With DFT-r2SCAN, we obtain for the (010) face of monoclinic ZnMg<sub>3</sub>Ca in P2<sub>1</sub>/m (thickness t = 8.5 Å) an average nearest-neighbor distance of 2.819 Å, a z<sub>max</sub> − z<sub>min</sub> of the slab's atomic positions of 6.332 Å and a shortest interatomic distance of 2.724 Å.
Calculations on the (100) face of tetragonal Rh<sub>2</sub>ThB<sub>2</sub>C in I4/mmm (thickness t = 7.7 Å) with DFT-r2SCAN yield a surface energy σ of 2.27 J/m^2.
Calculations on the neutral Ba vacancy (V<sub>Ba</sub>) (10-fold site) in orthorhombic MnBa<sub>2</sub>S<sub>3</sub> in Pnma (relative to the pure elements, supercell of 48 atoms) with PET-OMat-S (machine-learned potential) (remark: not the ground state) yield a formation enthalpy of 4.81 eV.
Calculations on the neutral Zn self-interstitial (Zn<sub>i</sub>) in monoclinic Zn<sub>10</sub>AuPt<sub>4</sub> in C2/m (45-atom host supercell) with DFT-HSE06 yield a DOS near E<sub>F</sub> (about ±0.4 eV) of 0.285 states/eV per atom.
Calculations on monoclinic V<sub>2</sub>Se<sub>3</sub>SH<sub>2</sub> in Pm with HSE06+D3(BJ) (remark: doubtful: it includes the strain energy of another functional's geometry) yield an energy relative to the composition-weighted average of VSe<sub>2</sub>H and VS<sub>2</sub>H in their R3m forms of 0.346 meV atom⁻¹.
With r2SCAN+D3(BJ), we obtain for a neutral Ru vacancy in RuI3 in P-31m (24-atom cell) a mean radial shift ⟨Δr⟩ of the defect's first neighbours (negative if inward) of 0.081 Å and a largest atomic shift in the host crystal of 0.115 Å.
With DFT-r2SCAN, we obtain for the (101) face of tetragonal NiMo<sub>2</sub> in I4/mcm (thickness t = 3.7 Å) a DOS near E<sub>F</sub> (about ±0.2 eV) of 1.189 states/eV per atom.
With DFT-PBEsol, we obtain for Cd at the In position (Cd<sub>In</sub>) in tetragonal ordered In<sub>0.25</sub>Ga<sub>0.25</sub>Al<sub>0.5</sub>Sb in I-4 (1/5 substitution) (remark: doubtful) a ΔE<sub>sub</sub> of 0.46 eV.
With r2SCAN+SOC, we obtain for Sr at the Ba position (Sr<sub>Ba</sub>) in tetragonal Zn<sub>4</sub>Mg<sub>4</sub>Ba<sub>3</sub> in I-42m (1/9 substitution) (remark: doubtful: it includes the strain energy of another functional's geometry) a ΔE<sub>sub</sub> of 0.04 eV.
Calculations on orthorhombic ordered Y<sub>2</sub>PTe<sub>0.25</sub>Se<sub>0.75</sub> in Imm2 with DFT-PBEsol yield a DOS near E<sub>F</sub> (about ±0.4 eV) of 0.369 states/eV per atom and an energy relative to the composition-weighted average of Y<sub>2</sub>PTe and Y<sub>2</sub>PSe in their P63/mmc forms of 6.890 meV atom⁻¹.
With DFT-r2SCAN, we obtain for the neutral Co vacancy (V<sub>Co</sub>) in monoclinic CoFeP<sub>4</sub> in P2/m (24-atom host supercell) a DOS near E<sub>F</sub> (about ±0.4 eV) of 0.264 states/eV per atom, a spin polarisation near the Fermi level of 18.36 %, a net spin magnetic moment per cell of 2.301 μ_B and a largest on-site spin moment of 0.644 μ_B.
With GAM, we obtain for an ultrathin sheet of As<sub>3</sub>Se<sub>4</sub> (remark: doubtful) a DOS near E<sub>F</sub> (about ±0.4 eV) of 0.377 states/eV per atom.